When the La-Sc-Ga compound LaScGa3 (Cmcm, No. 63) is calculated with DFT (r2SCAN), the plasma energy ħω_p is 2.73 eV, the rms electron group velocity at E_F is 4.13 ×10⁵ m/s, the electrical resistivity times electron MFP is 27.9 ×10⁻¹⁶ Ω m², the minimum unscreened plasma frequency is 1.75 eV, the maximum plasma frequency is 3.41 eV and the product of bulk resistivity and mean free path (ρ_0λ) along the optimal axis is 18.3 ×10⁻¹⁶ Ω m².

When strontium lanthanum antimonide (SrLa2Sb2) (P4/mbm, No. 127) is calculated with r2SCAN+rVV10, the plasma energy ħω_p is 1.23 eV, the rms electron group velocity at E_F is 2.60 ×10⁵ m/s, the electrical resistivity times electron MFP is 88.1 ×10⁻¹⁶ Ω m², the minimum unscreened plasma frequency is 1.23 eV, the maximum plasma frequency is 1.24 eV and the product of bulk resistivity and mean free path (ρ_0λ) along the optimal axis is 85.2 ×10⁻¹⁶ Ω m².

We ran DFT (r2SCAN) on Pd6BiSe2 (I4mm) and found that its plasma energy ħω_p is 3.52 eV, its rms electron group velocity at E_F is 3.75 ×10⁵ m/s, its electrical resistivity times electron MFP is 15.9 ×10⁻¹⁶ Ω m², its minimum unscreened plasma frequency is 1.38 eV, its maximum plasma frequency is 4.20 eV and its product of bulk resistivity and mean free path (ρ_0λ) along the optimal axis is 11.4 ×10⁻¹⁶ Ω m².

We ran DFT (r2SCAN) on the V-Ni-Pd compound V2NiPd (P4/mmm, No. 123) and found that its plasma energy ħω_p is 4.36 eV, its rms electron group velocity at E_F is 3.16 ×10⁵ m/s, its electrical resistivity times electron MFP is 8.78 ×10⁻¹⁶ Ω m², its minimum unscreened plasma frequency is 4.02 eV, its maximum plasma frequency is 4.98 eV and its product of bulk resistivity and mean free path (ρ_0λ) along the optimal axis is 7.13 ×10⁻¹⁶ Ω m².

We ran DFT (r2SCAN) on scandium gold germanide (ScAu2Ge) (Cmcm, No. 63) and found that its plasma energy ħω_p is 3.66 eV, its rms electron group velocity at E_F is 5.08 ×10⁵ m/s, its electrical resistivity times electron MFP is 19.8 ×10⁻¹⁶ Ω m², its minimum unscreened plasma frequency is 2.85 eV, its maximum plasma frequency is 4.72 eV and its product of bulk resistivity and mean free path (ρ_0λ) along the optimal axis is 12.9 ×10⁻¹⁶ Ω m².

We ran DFT (r2SCAN) on the Hf-Ni-Pd compound Hf2NiPd3 (P4mm, No. 99) and found that its plasma energy ħω_p is 4.36 eV, its rms electron group velocity at E_F is 4.27 ×10⁵ m/s, its electrical resistivity times electron MFP is 12.1 ×10⁻¹⁶ Ω m², its minimum unscreened plasma frequency is 3.32 eV, its maximum plasma frequency is 4.80 eV and its product of bulk resistivity and mean free path (ρ_0λ) along the optimal axis is 10.3 ×10⁻¹⁶ Ω m².

When Sc2Pt6B (R-3m) is calculated with DFT (r2SCAN), the plasma energy ħω_p is 3.39 eV, the rms electron group velocity at E_F is 4.43 ×10⁵ m/s, the electrical resistivity times electron MFP is 21.1 ×10⁻¹⁶ Ω m², the minimum unscreened plasma frequency is 2.71 eV, the maximum plasma frequency is 4.45 eV and the product of bulk resistivity and mean free path (ρ_0λ) along the optimal axis is 12.6 ×10⁻¹⁶ Ω m².

When calcium tin antimonide (Ca4SnSb) (P4/mmm, No. 123) is calculated with DFT (r2SCAN), the plasma energy ħω_p is 2.41 eV, the rms electron group velocity at E_F is 3.89 ×10⁵ m/s, the electrical resistivity times electron MFP is 33.9 ×10⁻¹⁶ Ω m², the minimum unscreened plasma frequency is 2.33 eV, the maximum plasma frequency is 2.55 eV and the product of bulk resistivity and mean free path (ρ_0λ) along the optimal axis is 30.0 ×10⁻¹⁶ Ω m².

We ran DFT (r2SCAN) on yttrium scandium germanide (YScGe) (P-62m, No. 189) and found that its plasma energy ħω_p is 1.84 eV, its rms electron group velocity at E_F is 2.89 ×10⁵ m/s, its electrical resistivity times electron MFP is 46.2 ×10⁻¹⁶ Ω m², its minimum unscreened plasma frequency is 1.36 eV, its maximum plasma frequency is 2.53 eV and its product of bulk resistivity and mean free path (ρ_0λ) along the optimal axis is 24.8 ×10⁻¹⁶ Ω m².

When potassium calcium rhodium oxide (K2CaRhO4) (P2/m, No. 10) is calculated with DFT (r2SCAN), the plasma energy ħω_p is 0.97 eV, the rms electron group velocity at E_F is 1.26 ×10⁵ m/s, the electrical resistivity times electron MFP is 68.4 ×10⁻¹⁶ Ω m², the minimum unscreened plasma frequency is 0.57 eV, the maximum plasma frequency is 1.19 eV and the product of bulk resistivity and mean free path (ρ_0λ) along the optimal axis is 45.7 ×10⁻¹⁶ Ω m².

We ran DFT (r2SCAN) on the Ca-Mg-Au-Zn compound CaMgAu2Zn2 (P-3m1, No. 164) and found that its plasma energy ħω_p is 6.41 eV, its rms electron group velocity at E_F is 9.32 ×10⁵ m/s, its electrical resistivity times electron MFP is 11.7 ×10⁻¹⁶ Ω m², its minimum unscreened plasma frequency is 5.37 eV, its maximum plasma frequency is 6.87 eV and its product of bulk resistivity and mean free path (ρ_0λ) along the optimal axis is 10.5 ×10⁻¹⁶ Ω m².

When the Co-Rh compound Co3Rh (Pm-3m, No. 221) is calculated with DFT (r2SCAN), the plasma energy ħω_p is 7.00 eV, the rms electron group velocity at E_F is 5.22 ×10⁵ m/s, the electrical resistivity times electron MFP is 6.28 ×10⁻¹⁶ Ω m² and the degree of transport spin polarisation is 24 %.

When the Pt-Ga-Sn compound Pt5GaSn (P4/mmm, No. 123) is calculated with DFT (r2SCAN), the plasma energy ħω_p is 4.44 eV, the rms electron group velocity at E_F is 5.22 ×10⁵ m/s, the electrical resistivity times electron MFP is 14.9 ×10⁻¹⁶ Ω m², the minimum unscreened plasma frequency is 4.18 eV, the maximum plasma frequency is 4.57 eV and the product of bulk resistivity and mean free path (ρ_0λ) along the optimal axis is 14.6 ×10⁻¹⁶ Ω m².

We ran DFT (r2SCAN) on TaCoRh2 (P4/mmm) and found that its plasma energy ħω_p is 4.60 eV, its rms electron group velocity at E_F is 4.74 ×10⁵ m/s, its electrical resistivity times electron MFP is 12.4 ×10⁻¹⁶ Ω m², its minimum unscreened plasma frequency is 4.41 eV, its maximum plasma frequency is 4.95 eV and its product of bulk resistivity and mean free path (ρ_0λ) along the optimal axis is 10.6 ×10⁻¹⁶ Ω m².

When the Zr-Mn-Sn compound Zr2Mn2Sn (Cmmm, No. 65) is calculated with DFT (r2SCAN), the plasma energy ħω_p is 2.80 eV, the rms electron group velocity at E_F is 2.80 ×10⁵ m/s, the electrical resistivity times electron MFP is 19.8 ×10⁻¹⁶ Ω m², the minimum unscreened plasma frequency is 1.91 eV, the maximum plasma frequency is 3.88 eV and the product of bulk resistivity and mean free path (ρ_0λ) along the optimal axis is 12.5 ×10⁻¹⁶ Ω m².

When ruthenium rhodium zinc silicide (RuRhZnSi) (F-43m, No. 216) is calculated with DFT (r2SCAN), the plasma energy ħω_p is 6.37 eV, the rms electron group velocity at E_F is 9.04 ×10⁵ m/s and the electrical resistivity times electron MFP is 11.0 ×10⁻¹⁶ Ω m².